Simulation summary

the surface dissociation step SiF₃CH₃* + * → SiF₂CH₃* + F* on Ni/Si-terminated NiSi(111) was studied in optB88-vdW//rev-vdW-DF2 (remark: not checked against measurements), where its reaction energy relative to isolated adsorbed species, without coadsorbate interactions equals -0.85 eV.
Within DFT (r2SCAN), the Oᵢ defect in hexagonal close-packed Ru (lowest-energy structure on the migration pathway) (remark: the same calculation in PBEsol missed its lab check) is found to have a minimum principal component of the elastic dipole tensor (positive = expansive) of 19.3 eV, a middle principal value of the elastic dipole tensor Pij (positive = expands the crystal) of 19.3 eV and a P1 (elastic dipole principal values ordered P1 ≥ P2 ≥ P3, positive for dilatation of the crystal) of 33.0 eV.